First-principles data

Within HSEsol, Cu3AsSe4 (space group P-43m, No. 215) is found to have an isotropic Poisson ratio (VRH) of 0.335, an aggregate compressional wave velocity V_P of 4.366 km/s, a shear sound speed (polycrystalline) of 2.177 km/s and a Θ_D (elastic) of 264.5 K. When Cu3AsSe4 (I-42m) is measured, the longitudinal speed of sound is 3.5 km/s (298 K, ultrasound) and the transverse speed of sound is 2.1 km/s (298 K, ultrasound). When Cu3AsSe4 (sphalerite, F-43m) is measured, the Debye temperature is 169 K.
Hf6AuSn (space group Pm-3, No. 200) was studied in PET-OMat-S (machine-learned potential), where its isotropic Poisson ratio (VRH) equals 0.261, its aggregate compressional wave velocity V_P equals 3.929 km/s, its shear sound speed (polycrystalline) equals 2.234 km/s and its Θ_D (elastic) equals 267.7 K.
Zr4GaN3 (space group Pm-3m, No. 221) was studied in PBEsol, where its isotropic Poisson ratio (VRH) equals 0.262, its aggregate compressional wave velocity V_P equals 6.979 km/s, its shear sound speed (polycrystalline) equals 3.964 km/s and its Θ_D (elastic) equals 547.3 K.
Within PBEsol, Heusler TaRu2Al is found to have an isotropic Poisson ratio (VRH) of 0.271, an aggregate compressional wave velocity V_P of 6.171 km/s, a shear sound speed (polycrystalline) of 3.459 km/s and a Θ_D (elastic) of 471.6 K.
TiAuGa (space group F-43m, No. 216) was studied in r²SCAN, where its isotropic Poisson ratio (VRH) equals 0.331, its aggregate compressional wave velocity V_P equals 4.593 km/s, its shear sound speed (polycrystalline) equals 2.311 km/s and its Θ_D (elastic) equals 291.9 K.
Within PBEsol, Hf2CS (space group R-3m, No. 166) is found to have an isotropic Poisson ratio (VRH) of 0.251, an aggregate compressional wave velocity V_P of 5.300 km/s, a shear sound speed (polycrystalline) of 3.058 km/s and a Θ_D (elastic) of 412.9 K.
aluminium arsenide was studied in PBEsol, where its isotropic Poisson ratio (VRH) equals 0.270, its theoretical Vickers hardness (H_v, empirical model) equals 5.947 GPa, its aggregate compressional wave velocity V_P equals 5.815 km/s, its shear sound speed (polycrystalline) equals 3.266 km/s and its Θ_D (elastic) equals 380.9 K. Experimentally, it has a Poisson's ratio of 0.3 (zincblende), a Vickers hardness of 5 GPa (zincblende), a longitudinal speed of sound of 5.7 km/s (approximate, derived from GaAs/AlAs superlattice line frequencies with elastic model, along growth axis, Raman folded acoustic phonons) and a Debye temperature of 417 K (cubic, 300 K).
SnZrF6 (space group Fm-3m, No. 225) was studied in PBEsol, where its isotropic Poisson ratio (VRH) equals 0.371.
FrCdCl3 (space group Pm-3m, No. 221) was studied in PBEsol, where its isotropic Poisson ratio (VRH) equals 0.299, its aggregate compressional wave velocity V_P equals 3.373 km/s, its shear sound speed (polycrystalline) equals 1.806 km/s and its Θ_D (elastic) equals 196.4 K.
Within HSE06, Zr3InC (space group Pm-3m, No. 221) is found to have an isotropic Poisson ratio (VRH) of 0.253, an aggregate compressional wave velocity V_P of 6.049 km/s, a shear sound speed (polycrystalline) of 3.479 km/s and a Θ_D (elastic) of 432.3 K.
Within PBEsol, PdNiSi2 (space group Pmm2) is found to have an isotropic Poisson ratio (VRH) of 0.377, an aggregate compressional wave velocity V_P of 5.786 km/s, a shear sound speed (polycrystalline) of 2.570 km/s and a Θ_D (elastic) of 370.3 K.
Within PBEsol, La2GeSi (space group Amm2, No. 38) is found to have an isotropic Poisson ratio (VRH) of 0.258, an aggregate compressional wave velocity V_P of 4.455 km/s, a shear sound speed (polycrystalline) of 2.544 km/s and a Θ_D (elastic) of 286.5 K.